Simulation summary

InAlN (In fraction 0.1875)/AlN heterojunction grown on GaN(0001) | HSE06 with spin–orbit coupling | conduction band offset of AlN with respect to In0.1875Al0.8125N: 1.09 eV | theoretical band gap Eg of In0.1875Al0.8125N: 3.67 eV | theoretical band gap Eg of AlN: 5.08 eV
CdS0.125Te0.875/Cd0.5625Mg0.4375Se0.1875Te0.8125 on CdTe(110) | HSE06 with spin–orbit coupling | conduction band offset of Cd0.5625Mg0.4375Se0.1875Te0.8125 with respect to CdS0.125Te0.875: 0.366 eV | valence band offset of CdS0.125Te0.875 with respect to Cd0.5625Mg0.4375Se0.1875Te0.8125: 0.293 eV | theoretical band gap Eg of CdS0.125Te0.875: 1.06 eV | theoretical band gap Eg of Cd0.5625Mg0.4375Se0.1875Te0.8125: 1.72 eV
ZnMgSe (Zn fraction 0.75)/GeSn (Sn fraction 0.125) heterojunction grown on Ge0.875Sn0.125(110) | HSE06 with spin–orbit coupling (remark: this method failed a lab check: barrier for electrons) | conduction band offset of Ge0.875Sn0.125 with respect to Zn0.75Mg0.25Se: -0.325 eV
Al0.9375Ga0.0625N/Al0.1875Ga0.8125N on GaN(0001) | HSE06 with spin–orbit coupling | conduction band offset of Al0.1875Ga0.8125N with respect to Al0.9375Ga0.0625N: -1.01 eV | theoretical band gap Eg of Al0.9375Ga0.0625N: 4.93 eV | theoretical band gap Eg of Al0.1875Ga0.8125N: 3.57 eV
In0.5625Al0.25Ga0.1875As/InP heterojunction grown on InP(001) | HSE06 with spin–orbit coupling | conduction band offset of InP with respect to In0.5625Al0.25Ga0.1875As: 0.0805 eV | valence band offset of In0.5625Al0.25Ga0.1875As with respect to InP: 0.322 eV | theoretical band gap Eg of In0.5625Al0.25Ga0.1875As: 0.981 eV | theoretical band gap Eg of InP: 1.38 eV
GaAs/In0.25Ga0.75As0.25P0.75 heterojunction grown on GaAs(001) | HSE06 with spin–orbit coupling | conduction band offset of In0.25Ga0.75As0.25P0.75 with respect to GaAs: 0.183 eV | valence band offset of GaAs with respect to In0.25Ga0.75As0.25P0.75: 0.270 eV | theoretical band gap Eg of GaAs: 1.30 eV | theoretical band gap Eg of In0.25Ga0.75As0.25P0.75: 1.76 eV
β-(Al0.375Ga0.625)2O3/β-AlIn0.5Ga0.5O3 heterojunction grown on β-(Al0.375Ga0.625)2O3(010) | a dielectric-dependent hybrid with spin–orbit coupling | conduction band offset of β-AlIn0.5Ga0.5O3 with respect to β-(Al0.375Ga0.625)2O3: -0.892 eV | theoretical band gap Eg of β-(Al0.375Ga0.625)2O3: 5.97 eV | theoretical band gap Eg of β-AlIn0.5Ga0.5O3: 5.19 eV
GaAs0.875P0.125/In0.1875Al0.8125As0.3125P0.6875 on GaAs0.3125P0.6875(001) | HSE06 with spin–orbit coupling | conduction band offset of In0.1875Al0.8125As0.3125P0.6875 with respect to GaAs0.875P0.125: -0.389 eV | valence band offset of GaAs0.875P0.125 with respect to In0.1875Al0.8125As0.3125P0.6875: 0.762 eV | theoretical band gap Eg of GaAs0.875P0.125: 1.57 eV | theoretical band gap Eg of In0.1875Al0.8125As0.3125P0.6875: 1.94 eV
AlGaAs (Al fraction 0.6875)/Ge heterojunction grown on AlAs0.75P0.25(110) | HSE06 with spin–orbit coupling (remark: this method failed a lab check: barrier for electrons) | conduction band offset of Ge with respect to Al0.6875Ga0.3125As: -0.158 eV
In0.3125Al0.6875Sb/In0.3125Ga0.6875Sb on In0.3125Ga0.6875Sb(110) | HSE06 with spin–orbit coupling | conduction band offset of In0.3125Ga0.6875Sb with respect to In0.3125Al0.6875Sb: -0.742 eV | valence band offset of In0.3125Al0.6875Sb with respect to In0.3125Ga0.6875Sb: -0.273 eV | theoretical band gap Eg of In0.3125Al0.6875Sb: 1.30 eV | theoretical band gap Eg of In0.3125Ga0.6875Sb: 0.285 eV
InGaN (In fraction 0.25)/In0.3125Al0.375Ga0.3125N heterojunction grown on In0.25Ga0.75N(10−10) | HSE06 with spin–orbit coupling | conduction band offset of In0.3125Al0.375Ga0.3125N with respect to In0.25Ga0.75N: 0.225 eV | theoretical band gap Eg of In0.25Ga0.75N: 2.27 eV | theoretical band gap Eg of In0.3125Al0.375Ga0.3125N: 2.62 eV
GaSb/In0.875Ga0.125As0.4375Sb0.5625 heterojunction grown on GaSb(001) | HSE06 with spin–orbit coupling | conduction band offset of In0.875Ga0.125As0.4375Sb0.5625 with respect to GaSb: -0.562 eV | valence band offset of GaSb with respect to In0.875Ga0.125As0.4375Sb0.5625: 0.0553 eV | theoretical band gap Eg of GaSb: 0.589 eV | theoretical band gap Eg of In0.875Ga0.125As0.4375Sb0.5625: 0.0821 eV
Si0.375Ge0.5625Sn0.0625/Si0.0625Ge0.90625Sn0.03125 heterojunction grown on Ge(110) | HSE06 with spin–orbit coupling | conduction band offset of Si0.0625Ge0.90625Sn0.03125 with respect to Si0.375Ge0.5625Sn0.0625: -0.00126 eV | valence band offset of Si0.375Ge0.5625Sn0.0625 with respect to Si0.0625Ge0.90625Sn0.03125: -0.186 eV | theoretical band gap Eg of Si0.375Ge0.5625Sn0.0625: 0.859 eV | theoretical band gap Eg of Si0.0625Ge0.90625Sn0.03125: 0.672 eV
GaAs/In0.4375Al0.5Ga0.0625As0.6875P0.3125 heterojunction grown on GaAs(001) | HSE06 with spin–orbit coupling | conduction band offset of In0.4375Al0.5Ga0.0625As0.6875P0.3125 with respect to GaAs: 0.237 eV | valence band offset of GaAs with respect to In0.4375Al0.5Ga0.0625As0.6875P0.3125: 0.299 eV | theoretical band gap Eg of GaAs: 1.30 eV | theoretical band gap Eg of In0.4375Al0.5Ga0.0625As0.6875P0.3125: 1.84 eV
In0.0625Ga0.9375As0.125Sb0.875/AlAs0.3125P0.0625Sb0.625 heterojunction grown on InP(001) | HSE06 with spin–orbit coupling | conduction band offset of AlAs0.3125P0.0625Sb0.625 with respect to In0.0625Ga0.9375As0.125Sb0.875: 0.112 eV | valence band offset of In0.0625Ga0.9375As0.125Sb0.875 with respect to AlAs0.3125P0.0625Sb0.625: 0.739 eV | theoretical band gap Eg of In0.0625Ga0.9375As0.125Sb0.875: 0.573 eV | theoretical band gap Eg of AlAs0.3125P0.0625Sb0.625: 1.42 eV
Al0.1875Ga0.8125N/Al0.75Ga0.25N on Al0.1875Ga0.8125N(10−10) | HSE06 with spin–orbit coupling | conduction band offset of Al0.75Ga0.25N with respect to Al0.1875Ga0.8125N: 0.601 eV | theoretical band gap Eg of Al0.1875Ga0.8125N: 3.62 eV | theoretical band gap Eg of Al0.75Ga0.25N: 4.65 eV